1. tetragonal Os2LuSi2 (I4/mmm), r2SCAN-relaxed structure: r2SCAN+SOC + Boltzmann transport with a constant mean free path (remark: not checked against measurements) transverse orbital magnetoresistance Δρ/ρ (averaged over three axes, with field times mean free path at 100 T nm) 0.53 %, transverse orbital magnetoresistance Δρ/ρ (averaged over three axes, with field times mean free path at 1000 T nm) 20 %, longitudinal orbital magnetoresistance Δρ/ρ (averaged over three axes, with field times mean free path at 100 T nm) 0.19 %, longitudinal orbital magnetoresistance Δρ/ρ (averaged over three axes, with field times mean free path at 1000 T nm) 8.1 %
2. L21 InAg2La, r2SCAN-relaxed structure: LAK + Boltzmann transport with a constant mean free path (remark: not checked against measurements; the lattice has imaginary phonons at 295 K in one or more functionals) transverse orbital magnetoresistance Δρ/ρ (averaged over three axes, with field times mean free path at 100 T nm) 2.0 %, transverse orbital magnetoresistance Δρ/ρ (averaged over three axes, with field times mean free path at 1000 T nm) 70 %, longitudinal orbital magnetoresistance Δρ/ρ (averaged over three axes, with field times mean free path at 100 T nm) 0.89 %, longitudinal orbital magnetoresistance Δρ/ρ (averaged over three axes, with field times mean free path at 1000 T nm) 16 %
3. hexagonal CdBaGe (P6_3/mmc), r2SCAN-relaxed structure: HSE06 + Boltzmann transport with a constant mean free path (remark: not checked against measurements; its Fermi surface is small, so slight doping could change this greatly) transverse orbital magnetoresistance Δρ/ρ (averaged over three axes, with field times mean free path at 100 T nm) 4.5 %, transverse orbital magnetoresistance Δρ/ρ (averaged over three axes, with field times mean free path at 1000 T nm) 250 %, longitudinal orbital magnetoresistance Δρ/ρ (averaged over three axes, with field times mean free path at 100 T nm) 0.17 %, longitudinal orbital magnetoresistance Δρ/ρ (averaged over three axes, with field times mean free path at 1000 T nm) 2.3 %
4. Lu6Ni2Sn (Immm), r2SCAN structure, axes a < b < c: r2SCAN+SOC + Boltzmann transport with a constant mean free path (remark: not checked against measurements) transverse orbital magnetoresistance Δρ/ρ (averaged over three axes, with field times mean free path at 100 T nm) 3.4 %, transverse orbital magnetoresistance Δρ/ρ (averaged over three axes, with field times mean free path at 1000 T nm) 91 %, longitudinal orbital magnetoresistance Δρ/ρ (averaged over three axes, with field times mean free path at 100 T nm) 1.2 %, longitudinal orbital magnetoresistance Δρ/ρ (averaged over three axes, with field times mean free path at 1000 T nm) 22 %
5. orthorhombic Ni2Lu3Ge3 (Cmcm), r2SCAN-relaxed structure, a < b < c: PBEsol + Boltzmann transport with a constant mean free path (remark: not checked against measurements) transverse orbital magnetoresistance Δρ/ρ (averaged over three axes, with field times mean free path at 100 T nm) 1.2 %, transverse orbital magnetoresistance Δρ/ρ (averaged over three axes, with field times mean free path at 1000 T nm) 33 %, longitudinal orbital magnetoresistance Δρ/ρ (averaged over three axes, with field times mean free path at 100 T nm) 0.38 %, longitudinal orbital magnetoresistance Δρ/ρ (averaged over three axes, with field times mean free path at 1000 T nm) 7.5 %
6. tetragonal CdPd5As (P4/mmm), r2SCAN-relaxed structure: r2SCAN + Boltzmann transport with a constant mean free path (remark: not checked against measurements) transverse orbital magnetoresistance Δρ/ρ (averaged over three axes, with field times mean free path at 100 T nm) 1.5 %, transverse orbital magnetoresistance Δρ/ρ (averaged over three axes, with field times mean free path at 1000 T nm) 41 %, longitudinal orbital magnetoresistance Δρ/ρ (averaged over three axes, with field times mean free path at 100 T nm) 0.57 %, longitudinal orbital magnetoresistance Δρ/ρ (averaged over three axes, with field times mean free path at 1000 T nm) 12 %
7. CaPdSn (Pnma), r2SCAN structure, axes b < a < c: LAK + Boltzmann transport with a constant mean free path (remark: not checked against measurements) transverse orbital magnetoresistance Δρ/ρ (averaged over three axes, with field times mean free path at 100 T nm) 1.6 %, transverse orbital magnetoresistance Δρ/ρ (averaged over three axes, with field times mean free path at 1000 T nm) 35 %, longitudinal orbital magnetoresistance Δρ/ρ (averaged over three axes, with field times mean free path at 100 T nm) 0.63 %, longitudinal orbital magnetoresistance Δρ/ρ (averaged over three axes, with field times mean free path at 1000 T nm) 13 %
8. orthorhombic PtYSi (Pnma), DFT-r2SCAN optimised structure, b_0 < a_0 < c_0: LAK + Boltzmann transport with a constant mean free path (remark: not checked against measurements) transverse orbital magnetoresistance Δρ/ρ (averaged over three axes, with field times mean free path at 100 T nm) 2.5 %, transverse orbital magnetoresistance Δρ/ρ (averaged over three axes, with field times mean free path at 1000 T nm) 54 %, longitudinal orbital magnetoresistance Δρ/ρ (averaged over three axes, with field times mean free path at 100 T nm) 1.5 %, longitudinal orbital magnetoresistance Δρ/ρ (averaged over three axes, with field times mean free path at 1000 T nm) 25 %
9. tetragonal Ru2LuSi2 (I4/mmm), r2SCAN-relaxed structure: LAK + Boltzmann transport with a constant mean free path (remark: not checked against measurements) transverse orbital magnetoresistance Δρ/ρ (averaged over three axes, with field times mean free path at 100 T nm) 0.39 %, transverse orbital magnetoresistance Δρ/ρ (averaged over three axes, with field times mean free path at 1000 T nm) 16 %, longitudinal orbital magnetoresistance Δρ/ρ (averaged over three axes, with field times mean free path at 100 T nm) 0.16 %, longitudinal orbital magnetoresistance Δρ/ρ (averaged over three axes, with field times mean free path at 1000 T nm) 7.8 %
10. orthorhombic OsTaTe4 (Pmn2_1), r2SCAN-relaxed structure, a < b < c: r2SCAN+SOC + Boltzmann transport with a constant mean free path (remark: not checked against measurements; without dispersion, so weakly bound layers or chains may lie too far apart) transverse orbital magnetoresistance Δρ/ρ (averaged over three axes, with field times mean free path at 100 T nm) 3.5 %, transverse orbital magnetoresistance Δρ/ρ (averaged over three axes, with field times mean free path at 1000 T nm) 110 %, longitudinal orbital magnetoresistance Δρ/ρ (averaged over three axes, with field times mean free path at 100 T nm) 0.98 %, longitudinal orbital magnetoresistance Δρ/ρ (averaged over three axes, with field times mean free path at 1000 T nm) 11 %
11. tetragonal PdTa (P4/nmm), r2SCAN-relaxed structure: PBEsol + Boltzmann transport with a constant mean free path (remark: not checked against measurements) transverse orbital magnetoresistance Δρ/ρ (averaged over three axes, with field times mean free path at 100 T nm) 0.64 %, transverse orbital magnetoresistance Δρ/ρ (averaged over three axes, with field times mean free path at 1000 T nm) 26 %, longitudinal orbital magnetoresistance Δρ/ρ (averaged over three axes, with field times mean free path at 100 T nm) 0.24 %, longitudinal orbital magnetoresistance Δρ/ρ (averaged over three axes, with field times mean free path at 1000 T nm) 11 %
12. hexagonal Al3Zr5C (P6_3/mcm), r2SCAN-relaxed structure: HSE06 + Boltzmann transport with a constant mean free path (remark: not checked against measurements) transverse orbital magnetoresistance Δρ/ρ (averaged over three axes, with field times mean free path at 100 T nm) 2.4 %, transverse orbital magnetoresistance Δρ/ρ (averaged over three axes, with field times mean free path at 1000 T nm) 60 %, longitudinal orbital magnetoresistance Δρ/ρ (averaged over three axes, with field times mean free path at 100 T nm) 1.4 %, longitudinal orbital magnetoresistance Δρ/ρ (averaged over three axes, with field times mean free path at 1000 T nm) 30 %